YSc2CrO6 in #36 by r2SCAN → largest spin moment on one atom 2.830 μB
FeGaO2Cl2, sheet by rSCAN → largest spin moment on one atom 3.941 μB